Task: estimate the r2SCAN molecular dynamics result for the recoil ejection of HfF from the surface of fluorinated monoclinic HfO2(-111), with 18.3 F per nm² (kick along the outward normal to the group HfF as a whole with ligands that it shared with its neighbours, which has 3 Hf-O, 3 Hf-F and 1 F-Hf bonds to the surface and whose Hf lies 2.23 Å below the highest atom, 1.31 nm² cell at 0 K) (remark: not checked against measurements).
Answer: estimated kinetic energy of outward center-of-mass motion of escaped HfF$_2$O for a recoil of 22.28 eV 3.46 eV and estimated kinetic energy of outward center-of-mass motion of escaped HfF$_2$O for a recoil of 27.3 eV 9.68 eV